| crystal | symmetry | case | method | remark | frequency of the lowest Γ-point optical mode (negative values denote imaginary frequencies) [1/cm] |
|---|---|---|---|---|---|
| rutile SnO$_{2}$ | - | -0.8% biaxial strain in the (001) plane | PBEsol | - | 94.73 |
| W2CoSi | F-43m | - | PET-OMat-S (machine-learned potential) | - | 151.3 |
| cubic In1 W3 | Fm-3m | - | PET-MAD-S 1.6 (machine-learned potential) | - | 79.50 |
| Se2 Ta1 | - | ultrathin sheet, +2% uniaxial strain in its plane, at right angles to a shortest lattice vector, other dimensions held | PBEsol | - | 132.8 |
| rhombohedral Ga1 S1 | R-3m | - | r2SCAN+rVV10 | - | 75.60 |
| Ga | Cmce | +0.5% biaxial strain in the (100) plane | PBEsol | doubtful: the k-mesh, or the interpolation on it, may be too coarse | 71.03 |
| cuprite (Cu$_{2}$O) | - | +3% uniaxial strain along [111], other dimensions held | rigid-ion Morse (force field) | - | 46.37 |
| Se2 W1 | - | ultrathin sheet, -0.5% biaxial strain in its plane | PBEsol | - | 175.0 |